{"compound": "NH3-mediated Si–O bond hydrolysis in SiF3–OSiH3 (SiO2 cluster model) in water", "system": "extra explicit waters: 3, etchant: 1 M, mechanism: associative", "method": "ωB97M-V/SMD//B3LYP-D4", "remark": "this method missed its lab check; the change with temperature is unreliable", "ΔG‡ at 80 °C (maximum rise in G from the reactants or any prior minimum) [kJ/mol]": 62.3, "log₁₀(k_TST/s⁻¹) per bond (80 °C, [etchant] = 1 M)": 3.7}
{"compound": "aqueous SiF3-H + HF2⁻ reaction (Si-H bond broken)", "system": "extra explicit waters: 3, etchant: 1 M, mechanism: associative", "method": "ωB97M-V/SMD//B3LYP-D4", "remark": "this method missed its lab check; the change with temperature is unreliable; rough, as its top isn't a saddle", "ΔG‡ at 80 °C (maximum rise in G from the reactants or any prior minimum) [kJ/mol]": 37.9, "log₁₀(k_TST/s⁻¹) per bond (80 °C, [etchant] = 1 M)": 7.3}
{"compound": "the aqueous cleavage of the Si-N bond of SiH(NH2)2-NHSiH3 (a cluster model of hydrogen-rich nitride or polysilazane) by acid hydrolysis with H3O⁺", "system": "3 further explicit waters, etchant at 1 mol/L, associative path", "method": "ωB97M-V/SMD//B3LYP-D4", "remark": "this method missed its lab check; the change with temperature is unreliable; probably overstates the barrier, as another protonated group would leave first; another path, with a much lower barrier, may be taken instead; ωB97M-V's Si-N barriers are far below those from measured etch rates", "ΔG‡ at 80 °C (maximum rise in G from the reactants or any prior minimum) [kJ/mol]": 61.2, "log₁₀(k_TST/s⁻¹) per bond (80 °C, [etchant] = 1 M)": 3.8, "ΔG‡ at 160 °C (maximum rise in G from the reactants or any prior minimum) [kJ/mol]": 64.6, "log₁₀(k_TST/s⁻¹) per bond (160 °C, [etchant] = 1 M)": 5.2}
{"compound": "the aqueous cleavage of the Ge-N bond of Ge(OH)3-NH2 (a cluster model of the oxidised surface of a nitride of Ge) by F⁻", "system": "3 further explicit waters, etchant at 1 mol/L, associative path", "method": "ωB97M-V/SMD//B3LYP-D4", "remark": "this method missed its lab check; the change with temperature is unreliable", "ΔG‡ at 80 °C (maximum rise in G from the reactants or any prior minimum) [kJ/mol]": 51.0, "log₁₀(k_TST/s⁻¹) per bond (80 °C, [etchant] = 1 M)": 5.3}
{"compound": "the aqueous cleavage of the Si-O bond of SiF3-OSi(OH)3 (a cluster model of SiO2) by water (helped by NH3)", "system": "3 further explicit waters, etchant at 1 mol/L, associative path", "method": "ωB97M-V/SMD//B3LYP-D4", "remark": "this method missed its lab check; the change with temperature is unreliable", "ΔG‡ at 80 °C (maximum rise in G from the reactants or any prior minimum) [kJ/mol]": 67.4, "log₁₀(k_TST/s⁻¹) per bond (80 °C, [etchant] = 1 M)": 2.9}
{"compound": "aqueous Ge(SiH3)(OH)2-SiH3 + HF2⁻ reaction (Ge–Si cleavage, SiGe cluster model)", "system": "extra explicit waters: 3, etchant: 1 M, mechanism: associative", "method": "ωB97M-V/SMD//B3LYP-D4", "remark": "this method missed its lab check; the change with temperature is unreliable; ωB97M-V's barriers for Ge and SiGe are far above those from measured etch rates", "ΔG‡ at 80 °C (maximum rise in G from the reactants or any prior minimum) [kJ/mol]": 143.1, "log₁₀(k_TST/s⁻¹) per bond (80 °C, [etchant] = 1 M)": -8.3}
{"compound": "the aqueous cleavage of the Zn-O bond of Zn(OH)(H2O)2-OIn(OH)2(H2O) (a cluster model of an oxide of In, Ga, Zn or Sn, such as IGZO or ITO) by HF2⁻", "system": "3 further explicit waters, etchant at 1 mol/L, a path on which the metal first binds the new group", "method": "ωB97M-V/SMD//B3LYP-D4", "remark": "this method missed its lab check; the change with temperature is unreliable; the metal has fewer neighbors than in many solids, so may react far more easily than its film; the metal may hold too few waters; ωB97M-V's barriers on metals are below measured ones; forms with a further bridge, which can be much lower, were left out", "ΔG‡ at 80 °C (maximum rise in G from the reactants or any prior minimum) [kJ/mol]": 36.0, "log₁₀(k_TST/s⁻¹) per bond (80 °C, [etchant] = 1 M)": 7.5}
{"compound": "aqueous Ge(OH)3-SnH3 + HF2⁻ reaction (Ge–Sn cleavage, GeSn cluster model)", "system": "extra explicit waters: 3, etchant: 1 M, mechanism: associative", "method": "ωB97M-V/SMD//B3LYP-D4", "remark": "this method missed its lab check; the change with temperature is unreliable", "ΔG‡ at 80 °C (maximum rise in G from the reactants or any prior minimum) [kJ/mol]": 121.3, "log₁₀(k_TST/s⁻¹) per bond (80 °C, [etchant] = 1 M)": -5.1}
{"compound": "the aqueous cleavage of the Si-N bond of Si(OPO(OH)2)(OH)2-NHSiH3 (a cluster model of nitride in phosphoric acid) by HF", "system": "3 further explicit waters, etchant at 1 mol/L, associative path", "method": "ωB97M-V/SMD//B3LYP-D4", "remark": "this method missed its lab check; the change with temperature is unreliable; ωB97M-V's Si-N barriers are far below those from measured etch rates", "ΔG‡ at 80 °C (maximum rise in G from the reactants or any prior minimum) [kJ/mol]": 25.7, "log₁₀(k_TST/s⁻¹) per bond (80 °C, [etchant] = 1 M)": 9.1}
{"compound": "aqueous Si(NH2)3-N(CH3)SiH3 + OH⁻ reaction (Si–N cleavage, SiCN cluster model)", "system": "extra explicit waters: 3, etchant: 1 M, mechanism: associative", "method": "ωB97M-V/SMD//B3LYP-D4", "remark": "this method missed its lab check; the change with temperature is unreliable; ωB97M-V's Si-N barriers are far below those from measured etch rates", "ΔG‡ at 80 °C (maximum rise in G from the reactants or any prior minimum) [kJ/mol]": 75.7, "log₁₀(k_TST/s⁻¹) per bond (80 °C, [etchant] = 1 M)": 1.7}
{"compound": "aqueous cleavage of the Ti-N bond of Ti(OH)3-NHTi(OH)3 (a cluster model of the oxidised surface of a nitride of Ti) by water (helped by NH3)", "system": "1 M etchant, +3 explicit H2O, hydrolytic cleavage", "method": "ωB97M-V/SMD//B3LYP-D4", "remark": "this method missed its lab check; the change with temperature is unreliable; the metal has fewer neighbors than in many solids, so may react far more easily than its film; the metal may hold too few waters; ωB97M-V's barriers on metals are below measured ones; forms with a further bridge, which can be much lower, were left out", "ΔG‡ at 80 °C (maximum rise in G from the reactants or any prior minimum) [kJ/mol]": 28.0, "log₁₀(k_TST/s⁻¹) per bond (80 °C, [etchant] = 1 M)": 8.7}
{"compound": "H2PO4⁻ attack on Zn(OH)(H2O)2–OZn(OH)(H2O)2 with Zn–O bond rupture in water (molecular model of indium, gallium, zinc or tin oxides such as IGZO or ITO)", "system": "3 additional explicit H₂O, etchant at 1 mol L⁻¹, path starting with binding of the new group at the metal center", "method": "ωB97M-V/SMD//B3LYP-D4", "remark": "this method missed its lab check; the change with temperature is unreliable; the metal has fewer neighbors than in many solids, so may react far more easily than its film; the metal may hold too few waters; ωB97M-V's barriers on metals are below measured ones; forms with a further bridge, which can be much lower, were left out", "ΔG‡ at 80 °C (maximum rise in G from the reactants or any prior minimum) [kJ/mol]": 29.6, "log₁₀(k_TST/s⁻¹) per bond (80 °C, [etchant] = 1 M)": 8.5, "ΔG‡ at 160 °C (maximum rise in G from the reactants or any prior minimum) [kJ/mol]": 31.3, "log₁₀(k_TST/s⁻¹) per bond (160 °C, [etchant] = 1 M)": 9.2}